Computed values

## Ge1 Hf1 Mg2 O6 in R3, +3.6% uniaxial strain along [0001]
DFT-r2SCAN results
computed E<sub>g</sub>: 4.59 eV

## In3Y4BN8 in P3m1, at 10 GPa
PBE0 results
computed E<sub>g</sub>: 2.04 eV

## Cu6 Ta1 Te8 V1 in P-4m2, +3% biaxial strain in the (110) plane
DFT-HSE06 results
computed E<sub>g</sub>: 1.43 eV

## RbAlAsH in P63mc, on the lattice of RbAlPH
DFT-HSE06 results
computed E<sub>g</sub>: 2.60 eV

## Cs1 La1 Se1 Te1 in R3m
HSEsol results
computed E<sub>g</sub>: 2.30 eV

## C<sub>3</sub>H<sub>7</sub>NO<sub>2</sub>Se in P2<sub>1</sub>2<sub>1</sub>2<sub>1</sub>, on the lattice of C3H7NO2S
HSE06+D3(BJ) results
computed E<sub>g</sub>: 5.55 eV

## TiCo2NiSi5 in P3m1, +1.6% uniaxial strain along [11-20]
SCAN results
computed E<sub>g</sub>: 0.00 eV

## Hf2 S5 Se1 Zr1 in P3m1
N12-SX results
computed E<sub>g</sub>: 1.28 eV

## Mn1 O4 S1 in Cmcm, -3.6% biaxial strain in the (001) plane, other dimensions held
HSEsol results
computed E<sub>g</sub>: 4.68 eV

## C3H12AlN in R3m, at 3 GPa
DD-RSH-CAM results
computed E<sub>g</sub>: 8.81 eV

## Kr in Fm-3m, at 2 GPa
LDA+SOC results
computed E<sub>g</sub>: 6.58 eV
lab value: Kr (solid, Fm-3m) at ambient pressure: band gap = 11.6 eV (single crystal)

## Al2 Co1 Cu1 Ru2 Ti2 in I-4
DFT-r2SCAN results
computed E<sub>g</sub>: 0.00 eV

## Al1 As1 In3 P3 in Cm, +2.4% biaxial strain in the (010) plane
HSE06@PBE results
computed E<sub>g</sub>: 1.17 eV

## Ag1 Al3 Pr1 in I4mm, +1.5% biaxial strain in the (100) plane, other dimensions held
DFT-HSE06 results
computed E<sub>g</sub>: 0.00 eV

## SC16 GaAs in Pa-3
DFT-HSE06 results
computed E<sub>g</sub>: 0.00 eV
lab value: GaAs (sphalerite, F-43m): band gap = 1.42 eV (298 K)

## Nb1 S1 in P-6m2, -2% biaxial strain in the (10-10) plane
HSEsol results
computed E<sub>g</sub>: 0.00 eV

## As3 Cs1 K1 in Fmmm
MS-PBEl results
computed E<sub>g</sub>: 0.59 eV

## Mo1 Se2 Te4 V2 in P3m1
rev-vdW-DF2 results
computed E<sub>g</sub>: 0.00 eV

## Ge4 Se1 Te3 in Pmc2<sub>1</sub>, +3% biaxial strain in the (001) plane, other dimensions held
DFT-HSE06 results
computed E<sub>g</sub>: 0.84 eV

## Cu2 Ir2 Pt3 in R3m
DFT-r2SCAN results
computed E<sub>g</sub>: 0.00 eV

## Nb4 Ta3 W2 in P-3m1
BEEF-vdW results
computed E<sub>g</sub>: 0.00 eV

## Sc2 Te3 in R-3c
B1WC results
computed E<sub>g</sub>: 0.99 eV

## Mg1 Pt6 Zn1 in Fm-3m, -2.4% biaxial strain in the (111) plane, other dimensions held
HISS results
computed E<sub>g</sub>: 0.00 eV

## Nb1 Pt4 Se8 Te2 in P3m1, at 2 GPa
HSE06+D3(BJ) results
computed E<sub>g</sub>: 0.00 eV